First-principles data

* diamond cubic Si (Fd-3m), interstitial Zr, charge +2, spin 1, about C3v symmetry, nucleus: Si with 4 Si at 2.35 to 2.36 Å, 5.97 Å from the atom with the most spin, mean of 3 alike: HSE06 net spin within the atom's Voronoi cell 0.005 electrons, s-projected spin magnetization within the atom's PAW sphere 0.001 electrons, l = 1 component of the spin population in the atom's PAW sphere 0.002 electrons